Simulation summary

With r²SCAN, we obtain for Cr solute at the Σ5(310)[001] STGB in fcc Rh (substitutional at the most open Rh site, one solute per 0.91 nm²) (remark: this method missed its lab check) a segregation energy relative to a substitutional site in bulk Rh (negative = favorable segregation) of 0.11 eV.
Calculations on B substituting for Si at the Σ5 (210)[001] symmetric tilt grain boundary in diamond-cubic Si (most stable site, charge -1, one solute atom per 0.99 nm²) with r²SCAN (remark: no finite-size charge correction) yield a d_min(B-Si) at the B solute of 2.04 Å, an atoms-in-molecules (AIM) charge of the B solute atom of -1.67 e and a Voronoi polyhedral volume of the B solute atom of 14.3 Å3.
Calculations on gaseous SiEt2 (name: diethylsilicon) with G0W0@ωB97X-D3(BJ)//ωB97X-D3(BJ) yield a binding energy of the occupied level numbered 7 from the HOMO, degenerate sets counted once of 14.8 eV, a binding energy of the occupied level numbered 8 from the HOMO, degenerate sets counted once of 15.3 eV, a binding energy of the occupied level numbered 9 from the HOMO, degenerate sets counted once of 15.7 eV and a binding energy of the occupied level numbered 10 from the HOMO, degenerate sets counted once of 19.9 eV.
Calculations on interstitial Cl in amorphous Ga-Zn oxide (Ga:Zn = 5:1) (mean over sites) with r²SCAN + transition-state theory (remark: a learned potential made the glass; not checked against measurements; a lower hop is often missed; one hop doesn't show how mobile it is) yield a log₁₀ of the minimum-barrier Cl site-to-site hop rate (per s), charge -1, at 100 °C of -2.9, a log₁₀ of the minimum-barrier Cl site-to-site hop rate (per s), charge -1, at 250 °C of 1.8 and a log₁₀ of the minimum-barrier Cl site-to-site hop rate (per s), charge -1, at 400 °C of 4.4.
Calculations on yttrium-site potassium (K_Y) in YAG (YAG) with r²SCAN with HSE06 band edges + a polaron self-interaction correction (remark: the host's gap may be too narrow) yield a (-/2-) double acceptor level above the valence band of 2.12 eV and a (-/2-) double acceptor level below the conduction band of 4.14 eV.
Calculations on silicon-site zirconium (Zr_Si) in trinickel silicide (space group Pm-3m) (Δμ_i ≤ 0 and vacancy E_f ≥ 0 as the only bounds on the rich limits, no limits from other compounds) with RPBE on r²SCAN geometries (remark: not checked against measurements) yield a Zr impurity formation energy in the Ni-rich limit, referenced to bulk Zr of -1.06 eV and a Zr impurity formation energy in the Si-rich limit, referenced to bulk Zr of 0.65 eV.
With rev-vdW-DF2, we obtain for the reaction NiCp(NO)* → Ni(NO)* + (Cp)* on Si-terminated NiSi2(111) precovered with 5.2 I per nm² (1.15 nm² cell) a d_TS(Ni-C), breaking bond of 2.92 Å, a magnitude of the TS imaginary frequency with the slab atoms held fixed of 96 1/cm, a net charge on the adsorbate at the saddle point (Bader partitioning) of -1.10 e and a change in forward activation energy on including zero-point energy of -0.02 eV.
Calculations on the second transition state in the aqueous cleavage of the Si-O bond of Si-OH at a corner of the cage Si4O6, whose other corners bear H (a cluster model of SiO2) by F⁻ (3 further explicit waters, etchant at 1 mol/L, associative path; at this point: Si-O breaks and H transfer) with ωB97M-V/SMD//B3LYP-D4 yield a Wiberg bond index (WBI) for the Si-O bond to the departing group of 0.07, an IAO atomic charge at the Si centre of 1.99 e and a leaving O atom charge (IAO) of -0.84 e.